Calculated properties

formula	system	theory	remark	result
low-density amorphous InGaZnO<sub>4</sub> (5.24 g/cm³)	Ga atom (neighbours O at 1.80, 1.86 and 1.87 Å; nearest metal Zn at 2.66 Å; 2.66 Å from the defect) with the most spin in its sphere at an O vacancy holding one H (charge 0; as H on metal; the missing O was bonded to 2 In and 2 Zn; nearest metals In at 2.0 Å, Zn at 2.2 Å, Zn at 2.2 Å, In at 2.2 Å and Ga at 2.7 Å)	DFT (r2SCAN)	a learned potential made the glass; it may ionize in a larger cell; this form is never the stable one in HSE06	s-orbital spin population in the atom's PAW sphere 0.077 electrons; spin-up minus spin-down p occupancy of the atom's PAW sphere 0.091 electrons; n<sub>d</sub>↑ − n<sub>d</sub>↓ in the atom's PAW sphere 0.016 electrons
amorphous Ga-Zn oxide (Ga:Zn = 5:1)	Ga atom (neighbours O at 1.83, 1.83, 1.85 and 1.86 Å; nearest metal Ga at 3.01 Å; 4.53 Å from the defect) at an O vacancy holding one H (charge 0; as H on metal; the missing O was bonded to 3 Ga; nearest metals Ga at 1.6 Å, Ga at 1.7 Å, Ga at 2.3 Å, Ga at 3.3 Å and Ga at 3.4 Å)	HSE06 on r2SCAN geometries	a learned potential made the glass; this form is never the stable one in HSE06	s-orbital spin population in the atom's PAW sphere 0.002 electrons; spin-up minus spin-down p occupancy of the atom's PAW sphere 0.002 electrons; n<sub>d</sub>↑ − n<sub>d</sub>↓ in the atom's PAW sphere 0.000 electrons
non-crystalline Ga<sub>2</sub>O<sub>3</sub>	O atom (neighbours Ga at 1.88 Å (which has 4 O), Ga at 1.89 Å (4 O), Ga at 2.09 Å (4 O); 2.35 Å from the defect) at an O vacancy with one H 2.5 Å away (charge 0; as H on metal; the missing O was bonded to 3 Ga; the metals nearest to the vacant site are Ga at 1.8 Å, Ga at 1.8 Å, Ga at 2.5 Å, Ga at 3.1 Å and Ga at 3.4 Å)	HSE06 on r2SCAN geometries	a learned potential made the glass; this form is never the stable one in HSE06	s-orbital spin population in the atom's PAW sphere 0.009 electrons; spin-up minus spin-down p occupancy of the atom's PAW sphere 0.047 electrons
a-InGaZnO (In:Ga:Zn = 1:3:6)	Ga atom (neighbours O at 1.80, 1.83 and 1.84 Å; H at 1.74 Å; nearest metal Zn at 2.93 Å; 1.74 Å from the defect) at an O vacancy holding one H (charge 0; as H on metal; the missing O was bonded to 2 Ga and 2 Zn; nearest metals Zn at 2.0 Å, Zn at 2.1 Å, Ga at 2.1 Å, Ga at 2.3 Å and Zn at 3.1 Å)	LAK on r2SCAN geometries	a learned potential made the glass; this form is never the stable one in HSE06	s-orbital spin population in the atom's PAW sphere 0.003 electrons; spin-up minus spin-down p occupancy of the atom's PAW sphere 0.009 electrons; n<sub>d</sub>↑ − n<sub>d</sub>↓ in the atom's PAW sphere 0.002 electrons